{"formula": "monoclinic CuAgPdSn", "sg": "No. 6", "case": "1/1 SL", "xc": "r²SCAN", "remark": "doubtful: it includes the strain energy of another functional's geometry", "formation energy per atom [eV atom⁻¹]": -0.15}
{"formula": "rhombohedral CdHgSeTe", "sg": "No. 160", "xc": "PBEsol", "remark": "doubtful: it includes the strain energy of another functional's geometry", "formation energy per atom [eV atom⁻¹]": -0.31}
{"formula": "triclinic CoCuAs₂P₂", "sg": "No. 2", "case": "2/2 SL", "xc": "PBE", "formation energy per atom [eV atom⁻¹]": -0.15}
{"formula": "MnCoRu2O6", "sg": "R3", "case": "1 + 1 superlattice", "xc": "r²SCAN", "remark": "not the ground state; doubtful: it includes the strain energy of another functional's geometry", "formation energy per atom [eV atom⁻¹]": -1.29}
{"formula": "tetragonal Mn₂Co₂SbAs", "sg": "No. 115", "case": "2/2 SL", "xc": "optB86b-vdW", "remark": "doubtful: it includes the strain energy of another functional's geometry", "formation energy per atom [eV atom⁻¹]": -0.10}
{"formula": "orthorhombic BaSrO₄", "sg": "No. 38", "case": "1/1 SL", "xc": "SevenNet-0 (machine-learned potential)", "formation energy per atom [eV atom⁻¹]": -1.85}
{"formula": "tetragonal AgCuIn₂Se₄", "sg": "No. 82", "xc": "LDA", "formation energy per atom [eV atom⁻¹]": -0.38}
{"formula": "monoclinic RuPtNi₂Si₄", "sg": "No. 6", "case": "1/1 SL", "xc": "r²SCAN", "remark": "doubtful: it includes the strain energy of another functional's geometry", "formation energy per atom [eV atom⁻¹]": -0.55}
{"formula": "orthorhombic In₂Al₂SbAsP₂", "sg": "No. 25", "case": "3/3 SL", "xc": "PET-OMat-S (machine-learned potential)", "formation energy per atom [eV atom⁻¹]": -0.29}
{"formula": "monoclinic Co₂Pd₂GeSi₃", "sg": "No. 6", "xc": "PW91", "remark": "doubtful: it includes the strain energy of another functional's geometry", "formation energy per atom [eV atom⁻¹]": -0.46}
{"formula": "hexagonal V₃Mn₃Sn₂", "sg": "No. 187", "xc": "PET-OMat-S (machine-learned potential)", "formation energy per atom [eV atom⁻¹]": -0.01}
{"formula": "hexagonal LiCdB₂", "sg": "No. 187", "case": "1/1 SL", "xc": "PBEsol", "formation energy per atom [eV atom⁻¹]": 0.23}